{"formula": "hexagonal MgCu6Zn6", "sg": "#191", "case": "neutral Mg on the Zn site (MgZn) (15-fold site), supercell size: 39 atoms", "xc": "DFT-r2SCAN", "D(E) averaged from about 0.4 eV below to about 0.4 eV above EF [states/eV per atom]": 0.268}
{"formula": "PtAu5Zn2", "sg": "R3m", "case": "middle pair", "xc": "HSEsol", "remark": "doubtful", "D(E) averaged from about 0.4 eV below to about 0.4 eV above EF [states/eV per atom]": 0.288}